r²SCAN+U gives Cs4CdNi3F12 [R-3m] a nearest neighbours (Ni–F) of 2.01 Å, a nearest neighbours (Cd–F) of 2.25 Å and a nearest neighbours (Cs–F) of 3.06 Å.
r²SCAN+rVV10 gives Na3YBr6 [P21/c] a nearest neighbours (Y–Br) of 2.77 Å and a nearest neighbours (Na–Br) of 2.85 Å.
DFT-r2SCAN gives wurtzite AlAs [P6$_{3}$mc, hexagonal] a nearest neighbours (Al–As) of 2.46 Å.
DFT-r2SCAN gives CsNbO$_{8}$P$_{2}$ [C2/m, monoclinic] a nearest neighbours (P–O) of 1.48 Å, a nearest neighbours (Nb–O) of 1.94 Å and a nearest neighbours (Cs–O) of 3.17 Å.